## CuReO4Cl (Pmmn)
r2SCAN results
density: 5.07 g/cm³
energy above competing phases: 15 meV/atom
cohesive energy: 4.80 eV/atom

## S4Zr3 (Pm-3m)
r2SCAN+rVV10 results
density: 4.86 g/cm³
energy above competing phases: 146 meV/atom
cohesive energy: 6.07 eV/atom
states at Fermi level: 0.52 per eV per atom

## As2Ca2Hg (I4/mmm)
r2SCAN results
density: 4.84 g/cm³
energy above competing phases: 73 meV/atom
cohesive energy: 3.03 eV/atom

## Au3BiS3 (P-3m1)
r2SCAN+D4 results
density: 7.94 g/cm³
energy above competing phases: 141 meV/atom

## Ir3Li (P6_3/mmc)
r2SCAN results
density: 17.42 g/cm³
energy above competing phases: 181 meV/atom
cohesive energy: 5.75 eV/atom
states at Fermi level: 0.84 per eV per atom

## C4GaMo2V3 (P6_3/mmc)
r2SCAN results
density: 7.17 g/cm³
energy above competing phases: 104 meV/atom
cohesive energy: 6.19 eV/atom
states at Fermi level: 0.49 per eV per atom

## Ru2SiP (Pmc21)
r2SCAN results
density: 8.15 g/cm³
energy above competing phases: 16 meV/atom
cohesive energy: 5.80 eV/atom
states at Fermi level: 0.38 per eV per atom

## delafossite CuO2Y (R-3m)
PBE results
density: 4.90 g/cm³
energy above competing phases: -1 meV/atom
cohesive energy: 5.87 eV/atom

## Cd3Cu2P10 (R3m)
PBE results
density: 4.33 g/cm³
energy above competing phases: 3 meV/atom
cohesive energy: 3.09 eV/atom

## CeRbTe2 (R-3m)
r2SCAN+rVV10 results
density: 5.02 g/cm³
energy above competing phases: -128 meV/atom
cohesive energy: 4.21 eV/atom

## Ga4TcTe8Zn (P-4)
r2SCAN+rVV10 results
density: 5.66 g/cm³
energy above competing phases: 158 meV/atom
cohesive energy: 3.14 eV/atom

## AlCaO4Sm (I4mm)
r2SCAN results
density: 5.81 g/cm³
energy above competing phases: 7 meV/atom

## F6HgPt (R-3)
r2SCAN results
density: 8.43 g/cm³
energy above competing phases: 44 meV/atom
cohesive energy: 2.97 eV/atom
expt.: density = 7.55 g/cm³ (LiSbF6 type, powder)

## C2KO6Ru (R-3)
r2SCAN results
density: 3.50 g/cm³
cohesive energy: 5.39 eV/atom

## CaIn2 (P6_3/mmc)
r2SCAN results
density: 5.52 g/cm³
energy above competing phases: -119 meV/atom
cohesive energy: 2.89 eV/atom
states at Fermi level: 0.12 per eV per atom

## Cu2WO4 (P2/c)
r2SCAN+rVV10 results
density: 7.33 g/cm³
energy above competing phases: 47 meV/atom
cohesive energy: 5.53 eV/atom